vdW-DF2 gives V5Si3 in I4/mcm a magnetization M of 0.00 μB per atom.